Crystal & Case & Functional & Remark & Standard deviation of the whole ESR pattern from In, Ga and H hyperfine splittings [mT] & Standard deviation of the whole ESR pattern from In, Ga and H hyperfine splittings (without the nucleus that adds most) [mT] & Participation ratio of the spin (as a share of a cell of about 170 atoms) \\
\hline
amorphous InGaZnO4 of low density (5.24 g/cm³) & O vacancy (charge +1; the missing O was bonded to 2 Ga and 1 Zn; nearest metals Ga at 1.8 Å, Ga at 1.8 Å, Zn at 2.2 Å, Ga at 3.2 Å and In at 3.4 Å) & DFT (r2SCAN) & not checked against measurements; a learned potential made the glass; this form is never the stable one in HSE06 & 43.7 & 27.4 & 0.059 \\